First-principles data

formula  space group  system  method  remark  result  expt.
PtPdNi2Ge4  Pm  -2.25% uniaxial strain along [010]  PET-OMat-S (machine-learned potential)  -  total energy per atom referenced to zero strain 1.554 meV atom⁻¹; uniaxial normal stress (compression negative) -1.361 GPa  -
Pb2SSe  R-3m  -  DFT (PBEsol)  -  density ρ 8.071 g/cc; average distance from each atom to its closest neighbor 2.982 angstrom; lattice constant a 4.244 angstrom; unit-cell edge length c 20.79 angstrom; mean bond length between the Pb site and its 6 nearest neighbours 3.002 angstrom  -
Pt4GeSi3  R3  on the lattice of Ni4GeSi3  DFT (PBE)  -  N(E) within ~0.2 eV of E<sub>F</sub> 0.239 states/eV per atom  -
AgCr<sub>2</sub>Te<sub>4</sub>  Fd-3m  (001) in-plane biaxial strain of +0.5%  vdW-DF-cx  -  N(E) within ~0.4 eV of E<sub>F</sub> 0.324 states/eV per atom; near-E<sub>F</sub> spin polarization 37.49 %; highest spin magnetic moment among all atomic sites 2.915 μB  -
NbScSi  Fmmm  +2.25% shear deformation between [001] and [010]  DFT (PBEsol)  -  N(E) within ~0.2 eV of E<sub>F</sub> 0.600 states/eV per atom; total energy per atom referenced to zero strain 1.950 meV atom⁻¹; shear component of the stress tensor 1.609 GPa  -
Fe<sub>4</sub>SrZr  F-43m  at a pressure of 8 GPa  DFT (PBE)  -  lattice constant a 7.118 angstrom; density ρ 7.407 g/cc; average distance from each atom to its closest neighbor 2.654 angstrom; min. Sr–1NN distance 2.952 angstrom; longest Sr bond length in the first coordination shell 3.082 angstrom; change in cell volume -7.666 %  -
AlCoRuTa  P4mm  -  PET-OMat-S (machine-learned potential)  -  Voigt–Reuss–Hill shear modulus 83.01 GPa; aggregate Young's modulus Y (VRH) 218.7 GPa; elastic stiffness c11 286.1 GPa; elastic stiffness c12 164.7 GPa; elastic stiffness c13 148.4 GPa; elastic stiffness c33 301.4 GPa  -
NbS<sub>4</sub>Se<sub>4</sub>W<sub>3</sub>  Pm  uniaxial [010] strain of +1.5%, laterally clamped  r2SCAN+D3(BJ)  -  N(E) within ~0.4 eV of E<sub>F</sub> 0.227 states/eV per atom; total energy per atom referenced to zero strain 2.644 meV atom⁻¹; uniaxial normal stress (compression negative) 2.962 GPa  -
C<sub>2</sub>ErNb  R-3m  -  DFT (r2SCAN)  doubtful: it includes the strain energy of another functional's geometry  formation enthalpy -0.55 eV atom⁻¹  -
YCoGa5  P4/mmm  -  WC  -  N(E) within ~0.2 eV of E<sub>F</sub> 0.293 states/eV per atom  -
LiSrGaP2  I-4m2  -1% uniaxial strain along [110]  DFT (PBEsol)  -  theoretical band gap E<sub>g</sub> 0.69 eV  -
MnBi  P63/mmc  +1.2% biaxial strain in the (0001) plane  AM05  -  N(E) within ~0.2 eV of E<sub>F</sub> 0.484 states/eV per atom; mean Fermi speed 5.297 10⁵ m/s; near-E<sub>F</sub> spin polarization 3.42 %; highest spin magnetic moment among all atomic sites 3.461 μB; mean in-plane normal stress in the tension-positive convention 1.384 GPa  unstrained MnBi (low-temperature phase, NiAs type, P63/mmc): ordered moment = 4 μB (for Mn, 10 K, neutron diffraction)